bixbyite indium(III) oxide, substitutional vanadium on the In site, 24d Wyckoff site, 6 O neighbors at an average of 2.19 Å, most favourable growth conditions, Δμ_V = -2.06 eV and Δμ_In = -0.02 eV relative to the elemental phases by r2SCAN with HSE06 band edges + a polaron self-interaction correction (remark: not checked against measurements) → formation energy (charge +1, Fermi level at VBM) -2.59 eV
m-zirconium dioxide, B_O, at the 4e position with 3 Zr and 1 O nearest neighbours, average bond length 2.21 Å, under the growth conditions giving the lowest formation energy, Δμ(B) = -1.4 eV, Δμ(O) = -5.42 eV vs. the elemental references by r2SCAN with HSE06 band edges (remark: not checked against measurements) → formation energy (charge +4, Fermi level at VBM) -9.94 eV, formation energy (charge +3, Fermi level at VBM) -6.92 eV, formation energy (charge +2, Fermi level at VBM) -3.19 eV, formation energy (charge +1, Fermi level at VBM) 0.29 eV, formation energy (charge 0, Fermi level at VBM) 4.59 eV, formation energy (charge -1, Fermi level at VBM) 8.94 eV
α-SnO [P4/nmm], B on O's site, in the growth that favours it most, with chemical potentials relative to the elements of -2.13 eV for B and -2.93 eV for O by r2SCAN+rVV10 with HSE06 band edges (remark: an unsure finite-size correction; not checked against measurements) → formation energy (charge +2, Fermi level at VBM) 5.44 eV, E_form (EF at midgap) 5.71 eV
Pb2ZrTiO6 (PZT 50/50) [R3m], Mo_Ti, Δμi = 0 for all elements, relative to the elemental phases by HSE06 (remark: a hybrid suits this metal reservoir poorly; not checked against measurements) → formation energy (charge -2, Fermi level at VBM) 9.94 eV